{"compound": "(001)-oriented Al4SiO8 surface", "space_group": "C2/m, No. 12", "system": "film 14.8 angstroms in thickness", "method": "DFT (PBE)", "VBM depth below vacuum [eV]": 6.50}
{"compound": "(100)-oriented Ni3Fe surface", "space_group": "Pmmn, No. 59", "system": "film 8.0 angstroms in thickness", "method": "DFT (PBE)", "remark": "doubtful: it includes the strain energy of another functional's geometry", "surface energy σ [J m⁻²]": 2.35}
{"compound": "(100)-oriented CoPtNi surface", "space_group": "Imm2, No. 44", "system": "film 6.6 angstroms in thickness", "method": "DFT (PBE)", "density of states N(E) averaged over approximately E_F ± 0.2 eV [states/eV per atom]": 1.206, "spin polarization ratio near the Fermi energy [%]": -64.94, "largest atomic spin magnetic moment [Bohr magnetons]": 2.044}
{"compound": "CdCl2-type CoCl2", "space_group": "R-3m", "system": "sheet, 5 layers", "method": "rVV10", "cleavage energy E_cl [J m⁻²]": 0.29}
{"compound": "MoSeTe", "space_group": "P-6m2, No. 187", "method": "rev-vdW-DF2", "enthalpy of formation [eV/atom]": -0.44}
{"compound": "3C-SiC", "space_group": "F-43m", "system": "(110) surface, 10.8 Å film, hydrogen-capped", "method": "DFT (PBE)", "CBM depth below vacuum [eV]": 3.26}
{"compound": "MnCoSn", "space_group": "P63/mmc", "system": "(11-20) surface, 6.4 Å film", "method": "DFT (PBEsol)", "surface energy σ [J m⁻²]": 1.61}
{"compound": "(11-20)-oriented Mo3CrN4 surface", "space_group": "P-6m2, No. 187", "system": "film 7.0 angstroms in thickness", "method": "DFT (PBE)", "remark": "doubtful", "electron work function [eV]": 4.24}